Sc5SbSe4 in Immm
functional: DFT (PBEsol)
elastic shear modulus: 43 GPa
tensile modulus: 111 GPa